Within DFT-HSE06, the As_O defect in alpha-Al₂O₃ (R3̄c) (net magnetization 0 μB (q = +5), 1 μB (q = +4)) (remark: it has rearranged away from the named sites; an unsure charge correction; such barriers missed their lab check, and real ones can be far lower) is found to have a classical hole-capture energy barrier from the crossing of the configuration-coordinate curves, initial charge +4 of 0.19 eV and an activation barrier for capture of a hole at charge +4, Marcus model of 0.17 eV.